Task: estimate the r²SCAN result for an O atom (bonded to 1 In and 2 Ga; 2.96 Å from the defect) at interstitial H (charge -1; as H on metal; nearest metals Ga at 1.7 Å, In at 2.0 Å, Ga at 2.7 Å, In at 3.3 Å and In at 3.3 Å) in amorphous indium gallium oxide with an atomic In:Ga ratio of 1:1 (remark: such values missed their lab check; a learned potential made the glass; usually not the lowest form at this charge).
Answer: NQCC C_Q for ¹⁷O 5.29 MHz and η (EFG) 0.14

Q: What does r²SCAN+rVV10 on rev-vdW-DF2 geometries give for an ordered monolayer of the phosphonic acid C6H7O3P (R-PO(OH)2 → RPO3H* + ½ H2, R = phenyl) on uncoated TiN(100) substrate (remark: not checked against measurements; a small difference, which magnifies errors)?
A: The ΔE per added molecule (3.20 → 3.74 molecules/nm², ΔE < 0 favorable) is -4.4 eV and the ΔE per added molecule (3.74 → 4.48 molecules/nm², ΔE < 0 favorable) is -3.1 eV.

Q: What does RPBE on rescaled r²SCAN geometries give for a freestanding 0.62-nm-thick (110)-oriented thin film of CoSi (cobalt monosilicide) (P213, No. 198) (12 atomic layers thick, Si termination on both surfaces, each cut 0.58 Å above the underlying Co/Si plane, T = 300 K, I ∥ [1-10]) (remark: not checked against measurements; functionals differ widely on its moments)?
A: The ballistic Landauer conductance per unit width at μ − EF = -0.2 eV is 2.27 G₀/nm, the ballistic Landauer conductance per unit width at μ − EF = -0.1 eV is 2.44 G₀/nm, the ballistic Landauer conductance per unit width at μ − EF = +0.1 eV is 2.38 G₀/nm and the ballistic Landauer conductance per unit width at μ − EF = +0.2 eV is 2.92 G₀/nm.

Task: estimate the RPBE//rev-vdW-DF2 result for the reaction Co(CH3NC(CH2)NCH3)(Me-amd)* → Co(Me-amd)* + CH3NC(CH2)NCH3* on Si-terminated CoSi2(111) (Me-amd: N,N'-dimethylacetamidinate) (remark: this method puts whole depositions too far uphill).
Answer: ΔE of reaction with adsorbates at infinite separation -0.92 eV

Task: estimate the r²SCAN with HSE06 band edges result for a Cu substitutional on Ba in tetragonal perovskite barium titanate (remark: the perfect host is probably unstable at 0 K; this method missed its lab check).
Answer: highest stable charge q 1 e and lowest stable charge state q -1 e

Task: estimate the harmonic transition-state theory on RPBE//rev-vdW-DF2 result for the elementary step MoO(OH)* + H* → MoO* + H2O* on Mo(321) (remark: only an estimate, as no saddle converged).
Answer: lg(kf/s⁻¹) at 200 °C, site-normalised, unit coverages -1.7, lg(kf/s⁻¹) at 300 °C, site-normalised, unit coverages 0.9, lg(kf/s⁻¹) at 400 °C, site-normalised, unit coverages 2.7 and log10 of the site-normalized backward rate constant in s⁻¹ at unit coverages, 300 °C 10.4

Q: What does ωB97M-V//ωB97X-D3(BJ) give for the reactant complex of the gas-phase reaction CoCp(CO)2 + Si(OH)(NH2)3 → Co(OSi(NH2)3)(CO)2 + CpH (singlet; second reactant: a molecular model of a silanol on nitride; surface modeled: silicon nitride) (remark: not checked against measurements)?
A: The ΔH_298 with respect to the isolated reactants is -26.0 kJ/mol.

Q: What does ωB97M-V//ωB97X-D3(BJ) give for the gas-phase dissociative electron attachment e⁻ + CoCl2(SMe2) → CoCl2⁻ + Me2S (remark: not checked against measurements)?
A: The thermodynamic threshold energy at 0 K is -1.56 eV.